Simulation summary

crystal, space group, system, functional, remark, result
fluorite calcium fluoride, -, calcium-site rhenium, r2SCAN with HSE06 band edges, "spin-orbit coupling matters here, and is left out; less sure for a partly filled d or f shell; the host's gap may be too narrow", (-/2-) double acceptor level above the valence band 7.53 eV; (-/2-) double acceptor level below the conduction band 1.92 eV
carbon, No. 227, "substitutional molybdenum dopant, in its lowest form at each charge", DD-r2SCAN, -, (0/-) acceptor level above the valence band 4.27 eV; rate of change with pressure of ET − EV for the (0/-1) level 1 meV/GPa; pressure derivative of the (0/-1) level depth below the conduction-band minimum 4 meV/GPa
an adatom of Zr on free-standing monolayer 2H-MoTe2, -, -, r2SCAN+rVV10 with spin–orbit coupling, the same atoms are lower as another defect; such values missed their lab check, (2+/+) double donor level above the valence band -0.15 eV; (2+/+) double donor level below the conduction band 1.19 eV; position of the +2/+1 defect transition level relative to E_vac -5.09 eV; (+/0) donor level above the valence band 0.66 eV; (+/0) donor level below the conduction band 0.38 eV; position of the +1/0 defect transition level relative to E_vac -4.29 eV
monoclinic ZrO2, P21/c, "Cl on O's site next to Nb on Zr's site, in its lowest form at each charge", DD-r2SCAN, not checked against measurements, (0/-) acceptor level above the valence band 5.59 eV; rate of change with pressure of ET − EV for the (0/-1) level 25 meV/GPa; pressure derivative of the (0/-1) level depth below the conduction-band minimum -23 meV/GPa
wurtzite gallium nitride, -, "gallium-site manganese paired with interstitial hydrogen, net spin 3 μB at charge +2 and 4 μB at charge +1", DD-r2SCAN, the pair isn't bound at some charges, (2+/+) double donor level above the valence band 0.36 eV; (2+/+) double donor level below the conduction band 3.33 eV
ferroelectric lithium niobate, -, interstitial chlorine, hybrid DFT (HSE06), a lower state may be missing; the guest may have taken a host atom's site; an unsure finite-size correction; the host's gap is unsure; this method missed its lab check, (5+/3+) transition level above the valence band 1.58 eV; (5+/3+) transition level below the conduction band 3.55 eV
zinc-blende ZnSe, F-43m, Ir on Zn's site, hybrid DFT (HSE06), "spin-orbit coupling matters here, and is left out; less sure for a partly filled d or f shell; the host's gap may be too narrow", (+/0) donor level above the valence band 0.66 eV; (+/0) donor level below the conduction band 1.76 eV; (0/-) acceptor level above the valence band 2.11 eV; (0/-) acceptor level below the conduction band 0.31 eV
rutile tin dioxide, -, "tin-site mercury, net spin 1 μB at charge +1 and 2 μB at charge 0", hybrid DFT (HSE06), -, (+/0) donor level above the valence band 0.57 eV; (+/0) donor level below the conduction band 2.29 eV